At the DFT-PBEsol level, Hf-site vanadium (4-fold site) in Ti₆Hf₂C₅ (Cm, no. 8) (1 out of 4) shows a density of states within about 0.4 eV of the Fermi level of 0.480 states/eV per atom. According to DFT-PBEsol, the Cu_Fe defect in Ni₂Fe₂Mn (R3̄m, no. 166) (1 out of 14) has a density of states within about 0.4 eV of the Fermi level of 1.394 states/eV per atom, a spin polarisation near the Fermi level of 0.18 %, a net spin moment of the cell of 49.34 μB and a largest spin moment on one atom of 2.439 μB. At the mBEEF level, the Al_Cu defect in tetragonal CuSrO₂ (Al doping level: 12.5%) shows a density of states within about 0.4 eV of the Fermi level of 0.157 states/eV per atom. At the TM level, GaCuAu₂Sc₄ (R3̄m, no. 166) shows a density of states within about 0.4 eV of the Fermi level of 0.778 states/eV per atom. At the optPBE-vdW level, the Hf_Zr defect in AlZr₂Sc (P4/mmm, no. 123) (Hf doping level: 25%) shows a density of states within about 0.4 eV of the Fermi level of 0.979 states/eV per atom. According to DFT-r2SCAN, Mg substituting for In in Au3InBi2 (C2/m) (1 in 6) (remark: doubtful) has a density of states within about 0.4 eV of the Fermi level of 0.319 states/eV per atom. According to r2SCAN+D3(BJ)-ATM, the V_Au× defect (site 2 of 2) in Au₂PtBa₆P (R3, no. 146) (40 atoms per supercell) has a density of states within about 0.4 eV of the Fermi level of 0.741 states/eV per atom. According to HISS, IrSc₂ (Fd3̄m, no. 227) has a density of states within about 0.4 eV of the Fermi level of 0.669 states/eV per atom. At the MS1 level, the V_Al× defect (9-fold site) in Al₆AuBa (P4/mmm, no. 123) (32 atoms per supercell) shows a density of states within about 0.4 eV of the Fermi level of 0.278 states/eV per atom. At the DFT-r2SCAN level, the V_Hf× defect (site 2 of 2) in Hf₄GeC₂S (P6̄m2, no. 187) (32 atoms per supercell) shows a density of states within about 0.4 eV of the Fermi level of 0.271 states/eV per atom. According to DFT-HSE06, the Nᵢ× defect in GaY₈Te₄S₃ (R3̄m, no. 166) (32 atoms per supercell) has a density of states within about 0.4 eV of the Fermi level of 0.308 states/eV per atom. At the DFT-HSE06 level, the Mg_Al defect in purple plague (Al₂Au) (Fm3̄m, no. 225) (1 out of 32) (remark: doubtful) shows a density of states within about 0.4 eV of the Fermi level of 0.307 states/eV per atom. At the SCAN level, a neutral Te vacancy (site 3 of 3) in NbW3S5Te3 (P3m1) (36-atom cell) shows a density of states within about 0.4 eV of the Fermi level of 0.173 states/eV per atom. At the DFT-HSE06 level, the V_In× defect in InZr₄GeN₂ (P6̄m2, no. 187) (32 atoms per supercell) shows a density of states within about 0.4 eV of the Fermi level of 0.398 states/eV per atom. According to rev-vdW-DF2, the Sn_V defect in CV₂ (P3̄m1, no. 164) (Sn doping level: 16.7%) (remark: doubtful: the average over energy may be far from the value at the Fermi level itself, and can even change the other way) has a density of states within about 0.4 eV of the Fermi level of 0.593 states/eV per atom. According to rMS-RPBEl, the V_Al× defect in Al₃CuNiPdZr₃ (P6̄, no. 174) (27 atoms per supercell) has a density of states within about 0.4 eV of the Fermi level of 0.688 states/eV per atom.